triclinic V2Se3 (P-1), (010) surface plane, 13.2 Å thick by DFT (r2SCAN) (remark: not the ground state) → net spin moment 0.8 μ_B/atom
hexagonal Zr2Fe3Si (P6_3/mmc), (10-10) surface plane, 8.5 Å thick by DFT-PBEsol → net spin moment 0.7 μ_B/atom
tetragonal Fe2Ir3Zn (P4/mmm) by MVS → net spin moment 1.3 μ_B/atom
tetragonal ScTa4Fe5 (P4/mmm), (110) surface plane, 8.6 Å thick by HISS → net spin moment 0.6 μ_B/atom
L12 VNi3 (Pm-3m) by BEEF-vdW → net spin moment 0.3 μ_B/atom
cubic Fe7InCN (F-43m) by LAK → net spin moment 1.9 μ_B/atom
rhombohedral FeCuO3 (R-3) by DFT (r2SCAN) (remark: not the ground state) → net spin moment 0.6 μ_B/atom
hexagonal UCoAl (P-62m), (10-10) surface plane, 11.2 Å thick by DFT-PBEsol (remark: doubtful) → net spin moment 0.4 μ_B/atom
YRu2GeSi, (100) film, about 8 Å thick, with Co for the outermost Ru by DFT-PBEsol → net spin moment 0.1 μ_B/atom
tetragonal Co4Pt5Ni (P4/mmm) by DFT (r2SCAN) → net spin moment 1.1 μ_B/atom
Co6Ga5Ge (Cmmm), (010) surface, 12.1 Å film by DFT (r2SCAN) → net spin moment 0.3 μ_B/atom
hexagonal CmCl3 (P6_3/m), (10-10) surface plane, 19.1 Å thick by HSE12 → net spin moment 1.8 μ_B/atom
Co2Pt2Ni7 (C2/m), (100) surface, 11.4 Å film by DFT-PBEsol → net spin moment 0.8 μ_B/atom
Ni5O8 (C2/m), (100) surface, 13.5 Å film by r²SCAN+rVV10 (remark: not the ground state) → net spin moment 0.3 μ_B/atom
cubic Sr2FeRuO6 (Fm-3m) by hybrid DFT (HSE06) → net spin moment 0.8 μ_B/atom
tetragonal Cs2IrCl4Br2 (I4/mmm), (100) surface plane, 14.8 Å thick by DFT (r2SCAN) → net spin moment 0.1 μ_B/atom